Simulation summary

amorphous In-Ga-Zn-O (In:Ga:Zn = 3:2:1), 102 O atoms, quenched sample no. 5, free of defects by r²SCAN (remark: not checked against measurements; a learned potential made the glass) -> SD over atoms of the O 1s chemical shift (initial state) 0.31 eV, initial-state min(EB) − ⟨EB⟩ for O 1s -0.64 eV, maximum initial-state O 1s binding-energy shift relative to the mean over these atoms 0.63 eV